(Al, P) co-doped rutile TiO2 with 1 Al and 1 P on Ti sites in 8 formula units, lowest-energy ordering found, stress-free lattice, symmetry P1, ideal rutile axes chosen so that a ≤ b, single domain, mechanically clamped response at 0 K by GGA-PBEsol (remark: the same calculation in r2SCAN+rVV10 missed its lab check; the cell is polar, so this may be a frozen ferroelectric's response; undoped rutile TiO2 comes out much too soft) -> mean static relative permittivity 44.3, static k-value in the a direction 36.2, εb(0) 45.1, static dielectric constant along c 51.7
amorphous indium gallium zinc oxide with an atomic ratio of In:Ga:Zn = 4:2:3, O atom (bonded to 3 In; to 4 In without the defect; 2.96 Å from the defect) at an O vacancy holding one H (charge +1; as H on metal; the missing O was bonded to 3 In; nearest metals In at 2.0 Å, In at 2.5 Å, Zn at 2.8 Å, In at 2.9 Å and In at 3.3 Å) by LAK on r2SCAN geometries (remark: such values missed their lab check; a learned potential made the glass) -> ¹⁷O QCC (C_Q) -2.97 MHz
gaseous TaF5, name: tantalum pentafluoride by CCSD(T)//ωB97X-D3(BJ) (remark: not checked against measurements) -> vertical ionisation energy (VIE) 15.39 eV, adiabatic IE 13.42 eV, EA_vert 0.30 eV, EA_adiab 1.16 eV, VDE of the anion 2.50 eV
amorphous In-Ga-Zn oxide (In:Ga:Zn = 1:2:1), In atom (neighbours O at 2.19, 2.19, 2.22, 2.25 and 2.31 Å; H at 1.75 Å; nearest metal Zn at 2.94 Å; 1.75 Å from the defect) at interstitial H (charge -1; as H on metal; nearest metals In at 1.8 Å, Ga at 2.2 Å, Ga at 2.7 Å, Zn at 3.1 Å and In at 3.1 Å) by r²SCAN (remark: not checked against measurements; a learned potential made the glass; usually not the lowest form at this charge; without the cell's charged background, about 0.2 eV higher per unit of positive charge; with the core hole its sign may differ) -> In 1s binding energy shift in the initial-state approximation, relative to the In mean in the pristine film -0.03 eV, In 1s binding energy shift in the initial-state approximation, relative to the same atom without the defect -0.70 eV
monoclinic (P21/c) HfO2 with Zr on 75% of the cation sites, with the dopants filling adjacent cation planes in turn, normal to the polar phase's b axis, stress-free, Zr24Hf8O64 cell by r2SCAN+rVV10 -> β angle 99.2 degrees, crystal volume per cation-sublattice site 34.83 Å³
bare W(110), H2O adsorbed on a full inhibitor layer of methoxytrimethylsilane (bound by SiMe3(OMe) → SiC4H11O* + ½ H2; 2.7 per nm²), 1.48 nm² cell by RPBE//r2SCAN+rVV10 (remark: r2SCAN+rVV10 missed its lab check on layers' densities and losses; some of the layer's molecules broke further as it was packed) -> E_ads of the molecule (negative = bound) 0.35 eV
fluorinated m-HfO2(-111) slab with 18.3 F atoms per nm² of surface, surface Hf atom (bonded to 5 F and O, and to O of the adsorbate; 0.8 Å below the adsorbate-free surface's top heavy atom) beside intact adsorbed acetylacetone (enol), at a coverage of 0.76/nm² by r2SCAN+rVV10 (remark: the surface is metastable, as it has a lower form; a bond of the surface opens) -> smallest bonded Hf–F distance 1.96 Å, largest bonded Hf–F distance 2.21 Å, d_Hf-O 2.23 Å, Hf–O bond length to the adsorbate 1.98 Å
ordered Hf0.5Zr0.5O2 in P2_1, No. 4, Hf-site B (BHf), ordered alloy, chemical potentials referenced to the elemental phases by rev-vdW-DF2 with HSE06 band edges (remark: not checked against measurements) -> E_form (EF at midgap) 5.32 eV, most stable charge state with the Fermi level at midgap -1 e
bare WC(0001), ending in W, reaction Ru(EtCp)2 → C14H17Ru* + H* (by C-H scission; Ru(EtCp)2 = bis(ethylcyclopentadienyl)ruthenium) at a full inhibitor layer of aniline (bound by aniline → C6H6N* + ½ H2; 3.4 per nm²), less one molecule per cell,, 10 Pa gas pressure, 0.88 nm² cell by transition-state theory on r2SCAN+rVV10 (remark: not checked against measurements; assumes that the H is carried off; crowded by its periodic images; with estimated vibrations) -> log₁₀ of the net reaction rate per surface site (s⁻¹) at 150 °C, side reactions ignored 4.2, log₁₀ of the net reaction rate per surface site (s⁻¹) at 250 °C, side reactions ignored 4.1, log₁₀ of the net reaction rate per surface site (s⁻¹) at 350 °C, side reactions ignored 4.1
a-In-Zn-O (cation ratio In:Zn = 2:1), O atom (bonded to 3 In and 1 Zn; 3.00 Å from the defect) at interstitial H (charge +1; as a hydroxyl; nearest metals Zn at 2.3 Å, In at 2.6 Å, In at 2.6 Å, Zn at 2.6 Å and In at 2.9 Å) by r²SCAN (remark: such values missed their lab check; a learned potential made the glass) -> ¹⁷O QCC (C_Q) -2.73 MHz, EFG tensor asymmetry 0.66
amorphous SiO2 with 4.1 OH per nm², reaction O-H* + Ru(tmm)(CO)3 → O-Ru(CO)3(tmm·H)* (Ru(tmm)(CO)3 = tricarbonyl(trimethylenemethane)ruthenium) at a full inhibitor layer of butanoic acid (bound by nPrCOOH + OH* → C4H7O2* + H2O; 3.4 per nm²), 1.45 nm² cell, gas at 10 Pa by transition-state theory on r2SCAN+rVV10 (remark: not checked against measurements; an unconfirmed saddle; one patch of a glass that a learned potential made; the slab has a lower form; with estimated vibrations) -> log10 of the forward prefactor in s⁻¹ at 250 °C, with the adsorbed state as the initial state 11.9, lg(k/s⁻¹) for the reaction starting from the adsorbed state, 250 °C -5.6
Si(100)-(2×1) surface made up of H–Si–Si–NH2 dimers with all NH2 groups on one side of the row, band of the scissor of NH2 bonded to Si (4 modes per cell) at the reacting site before the step N-H* + MoO2Cl2 → N-MoO2Cl* + HCl, slab model with a cell area of 1.2 nm² by GGA-PBEsol -> harmonic vibrational frequency (intensity-weighted average) 1501 cm-1
LaCl3 (10-10) surface, reaction La* + 3 Cl* + TMEDA(g) → La vacancy + LaCl3(TMEDA)(g) (TMEDA = tetramethylethylenediamine) at a top La atom (originally bonded to 8 Cl), in-plane supercell area: 1.96 nm2 by ωB97M-V//r2SCAN+rVV10 (remark: not checked against measurements) -> energy change of the overall reaction per etched atom 3.11 eV
Ru substituting for Al at the Σ3 (112)[1-10] symmetric tilt grain boundary in CsCl-type NiAl, solute concentration per unit boundary area: 1.24 nm⁻² by LAK + Landauer transport (remark: the same calculation in r2SCAN missed its lab check on pure metals' clean boundaries; a lower, rearranged form isn't counted; may not be converged) -> solute-induced increase in specific grain boundary resistance 0.174 fΩ m², areal resistance 0.480 fΩ m², electron reflection coefficient R (mean) 33.4 %, area-normalized Landauer conductance 0.6960 ×10¹⁵ S/m²
aqueous oxidation of the Si-Si bond of SiH2(OH)-SiH2BH3⁻ (a cluster model of boron-doped silicon) by H2O2, 3 more waters included explicitly, 1 mol dm⁻³ etchant, oxidation proceeds stepwise by PBE0-D3(BJ)/SMD//B3LYP-D4 (remark: this method missed its lab check) -> G_rel of the reactant complex (RC) at 25 °C, with the infinitely separated reactants set to zero 15.8 kJ/mol, ΔG(separated reactants → TS1) for Si-O formation with 3 H transfers at 25 °C 99.0 kJ/mol, G(adduct intermediate) − G(separated reactants) at 25 °C 95.2 kJ/mol, free energy of the second transition state (formation of the Si-O bond, cleavage of the Si-Si and O-O bonds and 3 hydrogen transfers) with respect to the isolated reactants at 25 °C 110.0 kJ/mol, Gibbs free energy of the product complex relative to the separated reactants at 25 °C -495.0 kJ/mol
dissociative ionization of gaseous MgBr(NH2) into Mg(NH2) + Br⁺ + 2 e⁻ by electron impact by r2SCAN-D4//ωB97X-D3(BJ) (remark: not checked against measurements) -> thermodynamic threshold energy at 0 K 16.02 eV